Calculated properties

formula & space group & system & theory & remark & result \\
\hline
orthorhombic In3GaSbAs3 & Pmm2 & ε_biax = +2% in the (001) plane & r²SCAN & doubtful: the gap is so narrow that the bands may be crossed or inverted & computed smallest direct gap 0.019 eV \\
wurtzite SiGe & P63mc & - & DFT-LDA & - & isotropic shear modulus μ (Hill approximation) 61.21 GPa; Hill-averaged Young's modulus 148.4 GPa; energy relative to the Imm2 phase 22.42 meV/atom \\
PbSnSe3 & R3m & - & DFT-LDA & - & density of electronic states g(E) within roughly 0.2 eV on either side of the Fermi level 0.295 states/eV per atom \\
tetragonal LiBeAs & P4/nmm & [100] axis strained uniaxially by +1% & GGA-PBE & - & electron band mass 0.31 m0 \\